Simulation summary

clean Ru(0001) vs. methylated amorphous SiO2 as a proxy for SiOCH, with Si-CH3 and OH densities of 2.8 and 1.4 nm⁻², initial uptake of bis(ethylcyclopentadienyl)ruthenium after the inhibitor benzenethiol (100 Pa; a layer with a one-molecule gap in each cell wherever it stays), precursor pressure of 10 Pa by transition-state theory on rev-vdW-DF2//r2SCAN+rVV10 (no better than guessing on published processes) (remark: this method missed its lab check on sticking probabilities; first steps on ideal surfaces, not a film's selectivity; one patch of a glass that a learned potential made; the slab may have a lower form; this approach missed its lab check on selectivity; uptake on Ru(0001) may be too high; uptake on SiOCH may be too high) → log10 of the uptake rate ratio of Ru(0001) to SiOCH at 350 °C 13.1